formula; space group; case; method; remark; near-Fermi-level density of states (DOS, window half-width ≈ 0.2 eV) [states/eV per atom]
tungsten silicide WSi; P4/nmm, #129; (1 1 0) face, 11.2 Å film; PBEsol; -; 0.454
Nb₆Mo₅Rh intermetallic; Immm, #71; (0 0 1) face, 13.5 Å film; HSE12; -; 0.530
CaHgSn; P63mc; (10-10) surface, 8.3 Å film; PBEsol; -; 0.643
niobium selenide Nb₂Se₃; P3m1, #156; -; optB88-vdW; -; 0.498
LaNi₂Zn₅ intermetallic; -; slab model of the (010) surface, about 7 Å thick (on the ordered crystal's own axes); LDA; -; 0.534
TaW₃ intermetallic; -; slab model of the (010) surface, about 9 Å thick ({110} on the underlying cubic axes), with Mo for the outermost Ta; PBEsol; doubtful; 0.707
SrHgPb; P63mc; (11-20) surface, 7.5 Å film; PBEsol; doubtful: this method may have relaxed the cell to another structure than the given one; 0.476
(0 0 1)-oriented CuPSe surface; Pnma, #62; 10.7 Å film; r2SCAN; -; 0.478